DFT results

crystal; symmetry; method; remark; top zone-centre optical mode [cm⁻¹]
Mn4FePt3; Pmmm; SevenNet-l3i5 (machine-learned potential); "doubtful: it relaxed to a cell whose proportions differ from the given one's by over 8%; without LO-TO splitting"; 233